Computed values

Y2MnRe3Al4C2 (Fmmm); DFT-PBEsol; bulk elastic modulus 168 GPa